Calculations on CdS (#160) with r²SCAN yield a calculated band gap of 1.58 eV. When CdS (phase not stated) is measured, the band gap is 2.5 eV (macroscopic crystal).

With GGA-PBEsol, we obtain for GaZnPdRh (#216) a calculated band gap of 0.00 eV.